Simulation summary

Task: estimate the DFT-HSE06 result for a Ga atom (bonded to 4 O at 1.85 to 1.93 Å; 2.4 Å from the defect's centre; 1.2 Å into the amorphous In3GaZn2O8 from the interface) at an O vacancy (charge 0; 0.6 Å into the amorphous In3GaZn2O8 from the interface) in a stack of amorphous Al2O3 on amorphous In3GaZn2O8 (remark: one small model of the interface).
Answer: q$_{IAO}$(Ga) in the ground state 1.03 e